[r2SCAN+U] Co2Fe3W(PO4)6 (space group No. 146): m_e* = 23.00 m_e
[r2SCAN shifted to the HSE06 gap] Ra2B2O5 (space group P-1): long-wavelength limit of the optical refractive index n_∞ = 1.70, high-frequency relative permittivity = 2.89, refractive index at a wavelength of 589 nm = 1.72, optical birefringence (λ → ∞) = 0.060, birefringence Δn at 589 nm = 0.063, Abbe number V_d = 58
[r²SCAN] Ba3(CN2)2 (space group No. 71): modulus of elasticity in shear = 26.3 GPa, elastic modulus (E) = 65.5 GPa, Poisson's ratio = 0.24, ρ = 4.75 g/cm³, hydrostatic bulk modulus = 42.6 GPa, universal anisotropic index = 0.12
[r2SCAN+U] Mn4O7F (space group No. 4): closest Mn–O contact distance = 1.82 Å, closest Mn–F contact distance = 1.98 Å
[r2SCAN shifted to the HSE06 gap] In2Si2O7 (space group No. 12): direct optical absorption onset E_onset at 1 μm⁻¹ = 4.93 eV, computed absorption edge offset above E_g = 0.21 eV, direct optical absorption onset E_onset at 10 μm⁻¹ = 6.36 eV, absorption coefficient at 589 nm from direct transitions = 0.00 per μm, ideal solar cell efficiency η (thickness L = 0.5 μm, direct absorption) = 0.0 %
[r²SCAN] Y3Pd12Al (space group No. 123): ε_1 at 633 nm = 12, ε_2 at 633 nm = 20
[r²SCAN] Sr2RhH5 (space group No. 107): valence-band hole effective mass within the ab plane = 1.7 m_e, hole effective mass along the c axis = 1.7 m_e
[r²SCAN] RhPd5Pt6 (space group No. 71): electronic density of states at the Fermi level N(E_F) = 1.33 per eV per atom
[r²SCAN] ordered Cs0.5Na0.5NH2 (space group No. 154): energy separation between the two highest valence bands = 0.00 eV
[r2SCAN+rVV10] BaSbAs (space group No. 38): bulk resistivity times mean free path along the axis where the product is largest = 335 ×10⁻¹⁶ Ω m²
[r2SCAN+rVV10 shifted to the HSE06 gap] Sr(XeF2)3(PF6)2 (space group C2/m): refractive index n_b at 589 nm = 1.50, n (λ = 589 nm, E at 31° to c) = 1.54, n (λ = 589 nm, E at 22° to a) = 1.63
[r²SCAN] NaRaBS3 (space group C2/m): energy above the hull (EAH) = 0.0 meV/atom, E_coh per atom = 4.39 eV per atom, ρ = 4.11 g/cm³, DFT+SOC formation energy = -1.456 eV per atom